Computed values

| formula | space group | case | method | remark | result |
|---|---|---|---|---|---|
| ferroelectric Pca2_1 Hf0.5Zr0.5O2(001) film sandwiched between Zr(0001) electrodes under short-circuit conditions | - | 8 cation planes thick, ordered alloy, hcp Zr strained to fit the film, abrupt single-domain model, polarization counted from cubic fluorite, polarized from bottom to top, with one O moved from the film's outermost layer into the electrode at the top interface, one per 79 Å², neutral cell | r2SCAN+rVV10 | this method missed its lab check; the electrode is strained by up to 6.6%; an electrode reconstructed | energy to move that O into the electrode -0.23 eV |
| p(2×2)-reconstructed Ge(100) slab (initially adsorbate-free, tilted dimers) with Br added at a surface density of 6.3 nm⁻² | - | recoil ejection of Br from the surface, 1.28 nm² slab at 0 K, outermost Br launched along the outward normal, 1 bond to substrate Ge | r2SCAN | - | length of its Br-Ge bond to the surface (before the kick) 2.31 Å; Bader charge of the kicked Br (before the kick) -0.40 e |
| diffusion of boron in bulk rhodium | - | - | r2SCAN+rVV10 | the same calculation in r2SCAN missed its lab check | energy of the substitutional B above the most stable state of B there 1.28 eV; energy of the interstitial B above the most stable state of B there 0.00 eV |
| cubic Sc2O3 | Ia-3 | Zr on Sc's site next to a vacancy of O, charge -1, on the Sc site with 6 O at 2.08 to 2.16 Å, atom: Zr with 5 O at 2.08 to 2.29 Å, part of the defect | PBEsol ΔSCF on r2SCAN geometries | such values missed their lab check, which had only other elements | core-level Zr 3d binding-energy shift (relative to Zr on Sc's site at charge +1) -2.15 eV |
| fluorinated ZnO(10-10) surface of wurtzite, 11.9 F per nm² | - | C atom (bonded to H and 2 C) of intact adsorbed hexafluoroacetylacetone (enol), θ = 0.75 nm⁻² | PBEsol ΔSCF on r2SCAN+rVV10 geometries | its lab check passed, but had no case like this; the surface is metastable, as it has a lower form; at best metastable, as a reacted form is lower; a bond of the surface opens; less sure, as electrons probably drifted into a level that the hole pulls down | core-level C 1s binding energy (from the vacuum level of the adsorbate-free surface, calibrated to one measured line) 291.81 eV |
| F_O in amorphous In-Ga oxide (In:Ga = 1:1) | - | O site, d(Ga–O) = 1.85, 1.88, 2.04 Å in the defect-free cell | DD-PBE0 | a learned potential made the glass; not checked against measurements; one site in one model; includes a lasting rearrangement of the glass | Fermi level, counted upwards from the conduction band minimum, at which the ion takes two electrons and parts into a neutral O vacancy and a distant ion (charge +1) 0.56 eV |
| cubic nickel | Fm-3m, #225 | freestanding 0.4 nm (111) film, number of atomic layers N = 2 | PBEsol | not checked against measurements | excess energy over the bulk crystal (0 K) 0.735 eV/atom; excess energy per nominal surface area (0 K) 2.27 J/m² |
| silicon | - | aluminum at a substitutional site neighboring a nickel interstitial defect, total magnetization (μB): 1 for q = 0, 0 for q = -1 | HSE06 | - | transition level above valence band (0/-1) 0.72 eV; transition level below conduction band (0/-1) 0.42 eV |
| C | Fd-3m | In on C's site, net spin 1 μB at charge 0 and 0 μB at charge -1 | DD-r2SCAN | - | mass-weighted displacement ΔQ between the charge states (0/-1) 0.48 amu^½ Å; largest displacement of an atom between the charge states (0/-1) 0.03 Å |
| o-HfO2 (Pca2_1) anion-codoped with N (1.56% of the anion sites) and H (1.56% of the anion sites) | - | no external stress, supercell composition Hf32O62NH | PBEsol | - | mean static permittivity (at fixed strain) 22.2; static permittivity along the long axis a (at fixed strain) 20.1; static permittivity along b (at fixed strain) 24.0; static permittivity along the polar axis c (at fixed strain) 22.6 |
| clean monoclinic HfO2(001) surface | - | surface Hf atom (bonded to 6 O and H; 1.2 Å below the adsorbate-free surface's top heavy atom) beside intact adsorbed Si2H6, θ = 0.95 nm⁻² | r2SCAN ΔSCF on r2SCAN+rVV10 geometries | its lab check passed, but had no case like this; the surface is metastable, as it has a lower form; at best metastable, as a reacted form is lower; a bond of the surface opens; less sure for a transition metal in a compound | core-level Hf 4f7/2 binding-energy shift (relative to the substrate's own line) 0.01 eV; initial-state part of the Hf 4f7/2 shift (relative to the substrate's own line) -0.05 eV; final-state (screening) part of the Hf 4f7/2 shift (relative to the substrate's own line) 0.06 eV |
| isolated silicon atom on freestanding graphene with a one-ring, six-atom nanopore whose 6 rim carbons are replaced by oxygen | - | - | rev-vdW-DF2 on r2SCAN+rVV10 geometries | r2SCAN+rVV10 missed the one such barrier measured; bonds of the sheet break open; partly strain, at r2SCAN+rVV10's lattice constant | energy relative to the free atom (at the transition state for passing through) 0.13 eV; energy relative to an adatom on the pristine sheet (at the transition state for passing through) 0.82 eV |
| In-Ga-Zn oxide (amorphous, 2:1:3 metal atomic ratio) | - | random O atom, pristine structure | r2SCAN with a full core hole | such values missed their lab check; a learned potential made the glass | onset of the O K-edge absorption (where the cross-section reaches 0.25 Mb, with 1 eV broadening, calibrated to ZnO's measured peak, mean over 56 sites) 532.03 eV; onset of the O K-edge absorption (where the cross-section reaches 0.25 Mb, with 1 eV broadening, calibrated to ZnO's measured peak, lowest of 56 sites) 531.12 eV; onset of the O K-edge absorption (where the cross-section reaches 0.25 Mb, with 1 eV broadening, calibrated to ZnO's measured peak, highest of 56 sites) 532.78 eV; scatter (1σ) of the onset of the O K-edge absorption (over 56 sites) 0.44 eV; onset of the O K-edge absorption (where the cross-section reaches 0.25 Mb, with 1 eV broadening, calibrated to ZnO's measured peak, mean over the 3 sites where it's bonded to 1 Ga and 2 Zn) 532.18 eV; onset of the O K-edge absorption (where the cross-section reaches 0.25 Mb, with 1 eV broadening, calibrated to ZnO's measured peak, mean over the 3 sites where it's bonded to 1 Ga and 3 Zn) 532.46 eV |
| (110) face of zinc-blende ZnS covered with one H2S per outermost zinc atom, with one in three molecules dissociated into SH and H | - | band of the free S-H stretch of hydrogen-bonded SH2 bonded to Zn (mixed with the S-H stretch of SH bonded to Zn; one mode per cell), supercell cross-section 1.2 nm² | rev-vdW-DF2 | - | harmonic wavenumber 2540 cm-1 |
| amorphous In-Ga-O with In:Ga = 1:2 | - | O atom (bonded to 3 Ga; 3.83 Å from the defect) at interstitial H (charge +1; as a hydroxyl; nearest metals Ga at 2.3 Å, Ga at 2.4 Å, In at 2.5 Å, Ga at 3.0 Å and In at 3.0 Å) | r2SCAN | such values missed their lab check; a learned potential made the glass | quadrupole coupling C_Q of ¹⁷O 6.18 MHz; field-gradient asymmetry η 0.27 |
| CuAl2 | I4/mcm | randomly placed Hf atoms on Al sites, 11.9 per 100 lattice sites, or 18% of the Al sites | LDA on PBEsol geometries | - | density of states at the Fermi level 0.42 states/(eV atom) |